GGA-PBEsol run on rhombohedral Al4CuIr2 (R-3m), +1.5% biaxial strain parallel to (0001), zero out-of-plane strain finished: density of states within about 0.2 eV of the Fermi level = 0.260 states/eV per atom, energy relative to the unstrained cell = 8.363 meV/atom, mean in-plane stress, positive in tension = 6.037 GPa
HISS run on tetragonal Pb4Au3Ba2As (P-4m2) (remark: doubtful) finished: density of states within about 0.2 eV of the Fermi level = 0.385 states/eV per atom
GGA-PBEsol run on orthorhombic NiPtCoSi3 (Pmm2), +1% biaxial strain parallel to (100), zero out-of-plane strain finished: density of states within about 0.2 eV of the Fermi level = 0.558 states/eV per atom, energy relative to the unstrained cell = 3.098 meV/atom, mean in-plane stress, positive in tension = 3.710 GPa
LAK run on beta-W (remark: doubtful) finished: density of states within about 0.2 eV of the Fermi level = 0.290 states/eV per atom
SOGGA11 run on orthorhombic InCu2Li6 (Immm) finished: density of states within about 0.2 eV of the Fermi level = 0.406 states/eV per atom
v2-sregTM run on hexagonal Co3Cr (P6_3/mmc) finished: density of states within about 0.2 eV of the Fermi level = 1.198 states/eV per atom
r²SCAN run on cubic PbLa (Pm-3m), at the lattice parameters of LaIn finished: density of states within about 0.2 eV of the Fermi level = 1.285 states/eV per atom, mean Fermi velocity = 4.221 10⁵ m/s, elastic constant C11 = -1.97 GPa, elastic constant C12 = 92.35 GPa, elastic constant C44 = -19.08 GPa
r²SCAN run on rhombohedral SnMo2C (R3m) finished: density of states within about 0.2 eV of the Fermi level = 0.677 states/eV per atom, mean Fermi velocity = 4.092 10⁵ m/s
OFR2 run on rhombohedral GeSiC2 (R3m) finished: density of states within about 0.2 eV of the Fermi level = 0.170 states/eV per atom
SOGGA run on monoclinic Sn2FeTi5O (Cm) finished: density of states within about 0.2 eV of the Fermi level = 0.917 states/eV per atom, spin polarisation near the Fermi level = -8.52 %, largest spin moment on one atom = 2.417 μB
LDA run on tetragonal CrBaS2 (P4/nmm) finished: density of states within about 0.2 eV of the Fermi level = 0.337 states/eV per atom, spin polarisation near the Fermi level = -10.90 %, largest spin moment on one atom = 2.950 μB, magnetocrystalline anisotropy (positive for an easy axis) = 0.077 meV/atom, magnetocrystalline anisotropy per volume (positive for an easy axis) = 0.558 MJ/m³, orbital moment of the most magnetic element = -0.030 μB
HSE run on orthorhombic Sn2GaAu2 (Cmc2_1), under uniaxial strain of +2.4% in the [010] direction, other dimensions fixed finished: density of states within about 0.2 eV of the Fermi level = 0.219 states/eV per atom, energy relative to the unstrained cell = 4.759 meV/atom, uniaxial stress, positive in tension = 2.565 GPa
LDA run on orthorhombic Al4NiRu3 (Cmmm) finished: density of states within about 0.2 eV of the Fermi level = 0.529 states/eV per atom
HSE run on tetragonal In3AuZr4 (P4/mmm) finished: density of states within about 0.2 eV of the Fermi level = 0.502 states/eV per atom, shear modulus (Hill average) = 55.40 GPa, Young's modulus (Hill average) = 142.1 GPa, elastic constant C11 = 165.2 GPa, elastic constant C12 = 80.21 GPa, elastic constant C13 = 80.84 GPa
r²SCAN run on tetragonal V2Sb (I4/mmm) finished: density of states within about 0.2 eV of the Fermi level = 0.936 states/eV per atom, mean Fermi velocity = 3.381 10⁵ m/s
HSE run on rhombohedral Mo4Nb2V (R3m) finished: density of states within about 0.2 eV of the Fermi level = 0.697 states/eV per atom
BEEF-vdW run on trigonal CuIn2GeO5 (P3m1) (remark: doubtful: the cells may be in different spin or electronic states, so their differences needn't come from the stated change) finished: density of states within about 0.2 eV of the Fermi level = 0.399 states/eV per atom
SCAN+rVV10 run on orthorhombic CuRu4 (Immm), (001) biaxial strain, ε = +2.4% finished: density of states within about 0.2 eV of the Fermi level = 1.067 states/eV per atom
r²SCAN run on Nb3Au (Pm-3n), +3% biaxial strain in the (111) plane finished: density of states within about 0.2 eV of the Fermi level = 1.347 states/eV per atom, mean in-plane stress, positive in tension = 5.873 GPa
GGA-PBEsol run on MnFe3 (P-6m2) finished: density of states within about 0.2 eV of the Fermi level = 1.206 states/eV per atom, mean Fermi velocity = 3.189 10⁵ m/s
SOGGA run on tetragonal ZnCuAgGeTe4 (I-4), (001) biaxial strain, ε = -2% finished: density of states within about 0.2 eV of the Fermi level = 0.106 states/eV per atom, energy relative to the unstrained cell = 3.984 meV/atom, mean in-plane stress, positive in tension = -1.153 GPa
rMGGAC run on cubic PtCo7 (Fm-3m), (001) biaxial strain, ε = +1% finished: density of states within about 0.2 eV of the Fermi level = 0.731 states/eV per atom, spin polarisation near the Fermi level = -64.52 %, largest spin moment on one atom = 2.021 μB
PBEsol+SOC run on orthorhombic AlCuTa (Imma) finished: density of states within about 0.2 eV of the Fermi level = 0.553 states/eV per atom
TPSS run on tetragonal Ge2Si (I4/mmm) finished: density of states within about 0.2 eV of the Fermi level = 0.428 states/eV per atom, mean Fermi velocity = 11.78 10⁵ m/s
LDA run on orthorhombic CdCa (Pnma) (remark: doubtful: it relaxed to a cell whose proportions differ from the given one's by over 8%) finished: density of states within about 0.2 eV of the Fermi level = 0.756 states/eV per atom
r²SCAN run on tetragonal GaCoSc2 (P4/mmm) finished: density of states within about 0.2 eV of the Fermi level = 0.460 states/eV per atom, mean Fermi velocity = 4.392 10⁵ m/s, spin polarisation near the Fermi level = 15.64 %, shear modulus (Hill average) = 52.33 GPa, Young's modulus (Hill average) = 131.8 GPa, elastic constant C11 = 141.3 GPa
LDA run on rhombohedral Al3Ni2CoRu2 (R3m), uniaxial strain ∥ [1-100]: +3% finished: density of states within about 0.2 eV of the Fermi level = 0.812 states/eV per atom, spin polarisation near the Fermi level = -37.51 %, largest spin moment on one atom = 1.481 μB
r²SCAN run on rhombohedral Ga4Zn5Cu (R-3m) finished: density of states within about 0.2 eV of the Fermi level = 0.245 states/eV per atom
WC run on tetragonal InAu3 (I4/mmm) finished: density of states within about 0.2 eV of the Fermi level = 0.317 states/eV per atom, mean Fermi velocity = 10.60 10⁵ m/s
r²SCAN run on rhombohedral AgCo (R-3m), +1.6% biaxial strain parallel to (0001), zero out-of-plane strain finished: density of states within about 0.2 eV of the Fermi level = 0.555 states/eV per atom, mean Fermi velocity = 5.194 10⁵ m/s, spin polarisation near the Fermi level = -54.19 %, largest spin moment on one atom = 2.074 μB, orbital moment of the most magnetic element = 0.110 μB, energy relative to the unstrained cell = 8.527 meV/atom
LDA run on trigonal Bi2Tl2Se5 (P-3m1) finished: density of states within about 0.2 eV of the Fermi level = 0.335 states/eV per atom
GGA-PBEsol run on Sn2Ge3C (Cm) finished: density of states within about 0.2 eV of the Fermi level = 0.076 states/eV per atom